Calculated properties

Crystal & Space group & Theory & Remark & Mixing enthalpy with respect to Fm-3m NaH and Fm-3m KH [meV per atom] \\
\hline
ordered K$_{0.5}$Na$_{0.5}$H & No. 123 & AM05 & doubtful: it includes the strain energy of another functional's geometry & 51.41 \\